Simulation summary

crystal & symmetry & system & functional & result \\
\hline
Ge$_4$PdPt$_3$ & Pm, No. 6 & +2% [010] uniaxial strain & GGA-PBE & electronic DOS in a window of about ±0.2 eV centered on the Fermi energy 0.282 states/eV per atom; ΔE vs. the undeformed cell 2.293 meV per atom; uniaxial stress (+ tensile, − compressive) 2.132 GPa \\
ordered Ta$_{0.5}$Nb$_{1.5}$CN & Cm, No. 8 & -1% [010] uniaxial strain & GGA-PBE & electronic DOS in a window of about ±0.2 eV centered on the Fermi energy 0.420 states/eV per atom \\